Calculated properties

At the DFT (LDA) level, Ba4TeSe3 [Pm-3m] shows an E_form of -2.14 eV/atom.
According to DFT (LDA), W2SeTe3 [P-6m2, #187] (remark: doubtful: it includes the strain energy of another functional's geometry) has an E_form of -0.19 eV/atom.
At the DFT (LDA) level, anatase (titanium dioxide) (remark: doubtful) shows an E_form of -3.46 eV/atom. Experimentally, it has a formation enthalpy of -3.246 eV/atom (anatase, 298 K).
According to DFT-PBEsol, Ti2GeO6 [C222, #21] has an E_form of -2.57 eV/atom.
According to DFT-PBEsol, scandium indium gallium oxide (Sc2InGaO6) [R3, #146] has an E_form of -2.67 eV/atom.
According to DFT-PBE, Ti3Ge3S2O2 [C2, #5] has an E_form of -0.97 eV/atom.
According to PET-OMAD-S+D3(BJ) (machine-learned potential), cadmium magnesium chloride (CdMgCl4) [C2/m, #12] has an E_form of -1.58 eV/atom.
At the DFT-PBEsol level, HfNb2CN2 [P3m1, #156] shows an E_form of -1.24 eV/atom.